DFT results

We ran transition-state theory with Eckart tunneling on PBE0-D3(BJ)//ωB97X-D3(BJ) on the gas-phase abstraction Co(acac)2 + H → Co(CH3C(O)CHC(CH2)O)(acac) + H2 (acac: acetylacetonate) (remark: not checked against measurements) and found that its log₁₀ of the rate coefficient in cm³ molecule⁻¹ s⁻¹ at 100 °C in the high-pressure limit is -12.4, its log₁₀ of the rate coefficient in cm³ molecule⁻¹ s⁻¹ at 200 °C in the high-pressure limit is -12.0, its log₁₀ of the rate coefficient in cm³ molecule⁻¹ s⁻¹ at 300 °C in the high-pressure limit is -11.7 and its log₁₀ of the rate coefficient in cm³ molecule⁻¹ s⁻¹ at 400 °C in the high-pressure limit is -11.4.